Xe (Fm-3m): calculated and measured properties

Lattice constant a: calculated: HSE06+D3 6.604 Å | lab: 6.24 Å (fcc); 6.35 Å (fcc, below -111.76 C); 6.25 Å (fcc)